## CuGeAsS (space group R3m), Cu on Ge's site, in the growth that favours it most
r2SCAN with HSE06 band edges results
remark: further charges may be stable
formation energy in the 0 charge state with the Fermi level at the valence band maximum: 1.51 eV
formation energy in the -1 charge state with the Fermi level at the valence band maximum: 1.58 eV
formation energy in the -2 charge state with the Fermi level at the valence band maximum: 1.78 eV